Computed values

Within scalar-relativistic PBE0, an isolated neutral B–Ta atom pair (spin treatment: unrestricted, state: lowest found) (remark: unlike r2SCAN's) is found to have a 2M_S at R = 1.4 Å of 0.00.

an isolated neutral Se–In atom pair (spin treatment: unrestricted, state: lowest found) was studied in scalar-relativistic PBE0 (remark: unlike r2SCAN's), where its 2M_S at R = 0.6 Å equals 1.

Within scalar-relativistic r2SCAN, a free neutral Ir atom (lowest spin-unrestricted state found) (remark: lacks spin-orbit coupling, which matters here) is found to have a net number of unpaired spins of 3.

Within scalar-relativistic r2SCAN, an isolated neutral Sc–Hg atom pair (spin treatment: unrestricted, state: lowest found) (remark: spin-contaminated, so the true ground state's may differ) is found to have a 2M_S at R = 2.8 Å of 1.

Within scalar-relativistic r2SCAN, an isolated neutral Ne–In atom pair (spin treatment: unrestricted, state: lowest found) is found to have a 2M_S at R = 0.2 Å of 1, a 2M_S at R = 0.25 Å of 1, a 2M_S at R = 0.3 Å of 1, a 2M_S at R = 0.35 Å of 1, a 2M_S at R = 0.4 Å of 3 and a 2M_S at R = 0.45 Å of 3.

Within scalar-relativistic LDA, an isolated pair of neutral He and Ru atoms (lowest electronic state found, spin-unrestricted) (remark: unlike r2SCAN's) is found to have a 2M_S at R = 0.125 Å of 0.00, a 2M_S at R = 0.15 Å of 0.00 and a 2M_S at R = 1.8 Å of 2.

an isolated neutral Lu–Hf atom pair (spin treatment: unrestricted, state: lowest found) was studied in scalar-relativistic r2SCAN, where its 2M_S at R = 1.1 Å equals 1, its 2M_S at R = 1.2 Å equals 3, its 2M_S at R = 1.3 Å equals 3, its 2M_S at R = 1.4 Å equals 3, its 2M_S at R = 1.5 Å equals 3 and its 2M_S at R = 1.6 Å equals 3.

Within scalar-relativistic CCSD(T), an isolated pair of neutral Ca and Xe atoms (lowest electronic state found, spin-unrestricted) (remark: unlike r2SCAN's) is found to have a 2M_S at R = 1.2 Å of 2 and a 2M_S at R = 1.3 Å of 2.